Simulation summary

Formula & Case & Functional & Remark & Mean Born effective charge Z*_aa of O [e] & bb component of the Born effective charge tensor averaged over O sites [e] & Mean Z*_cc(O) [e] \\
\hline
rutile TiO2 with 2 Ga_Ti and 1 V_O per 12-f.u. cell & lowest arrangement found, stress-free, space group Pmm2, the ideal rutile cell's axes a ≤ b & PBEsol on r2SCAN+rVV10 geometries & not checked against measurements & -2.80 & -2.80 & -3.43 \\
rutile TiO2 with 2 Al_Ti and 1 V_O per 8-f.u. cell & most stable configuration found, (110)-oriented film, +1% in-plane biaxial strain, Cm symmetry, axes of the ideal rutile cell, a ≤ b & PBEsol on r2SCAN+rVV10 geometries & not checked against measurements & -2.56 & -2.56 & -3.02 \\
rocksalt MgO with 1 Mg replaced by Be in a supercell of 16 formula units & (111) film at -1% biaxial strain, space group Cm, pseudocubic axes a ≤ b ≤ c & PBEsol on r2SCAN+rVV10 geometries & not checked against measurements & -1.96 & -1.96 & -1.96 \\
LaLuO3 crystallized in a perovskite lattice & (001) film, +3% epitaxial strain, P21/m structure, pseudocubic cell with a ≤ b & PBEsol on r2SCAN+rVV10 geometries & not checked against measurements & -2.69 & -2.51 & -2.71 \\
KNbO3 crystallized in a perovskite lattice & (001) film, -3% epitaxial strain, P4mm structure, pseudocubic cell with a ≤ b & PBEsol on r2SCAN+rVV10 geometries & not checked against measurements & -3.32 & -3.32 & -2.35 \\
perovskite KTaO3 & (001) film at +1% biaxial strain, space group Amm2, pseudocubic axes a ≤ b & PBEsol on r2SCAN+rVV10 geometries & not checked against measurements & -3.17 & -3.17 & -3.29 \\
anatase-type TiO2 containing 1 oxygen vacancy and 2 Ti-site Gd for every 8 formula units & stress-free P1 structure, lowest-energy arrangement identified, parent anatase axes, a ≤ b & PBEsol on r2SCAN+rVV10 geometries & not checked against measurements; the anatase cell is probably only metastable; the anatase cell is partly reconstructed & -2.61 & -2.56 & -2.75 \\
anatase TiO2:Al (4 Al replacing Ti, 2 O vacancies, 8-formula-unit cell) & stress-free P1 structure, lowest-energy arrangement identified, parent anatase axes, a ≤ b & PBEsol on r2SCAN+rVV10 geometries & not checked against measurements; the anatase cell is probably only metastable; the anatase cell is partly reconstructed & -2.14 & -2.13 & -2.44 \\